First-principles data

SCAN run on Pd4GeTi [P-6m2] finished: density of states within about 0.2 eV of the Fermi level = 0.672 states/eV per atom
PBEsol run on monoclinic Fe3NiAs4 [Pm, no. 6], at the lattice parameters of Fe3NiP4 finished: density of states within about 0.2 eV of the Fermi level = 0.371 states/eV per atom